First-principles data

Within PBEsol, hexagonal GaTi$_{4}$C$_{2}$As in P-6m2 is found to have a lowest optical phonon at the zone centre (negative if imaginary) of 100.6 cm⁻¹, a resistivity from phonons at 300 K (in the basal plane) of 35.10 μΩ cm, a resistivity from phonons at 300 K (along c) of 62.74 μΩ cm, an electron-phonon coupling constant λ of 0.735 and an electrons' mean free path at 300 K of 3.968 nm.
Within PET-OMAD-S+D3(BJ) (machine-learned potential), rhombohedral MgCaPCl in R-3m is found to have a lowest optical phonon at the zone centre (negative if imaginary) of 82.42 cm⁻¹.
Rh6CuNiAl4 in I4/mmm (-2.25% biaxial strain in the (100) plane, other dimensions held) was studied in PET-OMat-S (machine-learned potential), where its lowest optical phonon at the zone centre (negative if imaginary) equals 74.37 cm⁻¹.
Within r2SCAN, tetragonal Mo$_{3}$Nb$_{5}$ in P4/mmm is found to have a lowest optical phonon at the zone centre (negative if imaginary) of 49.65 cm⁻¹.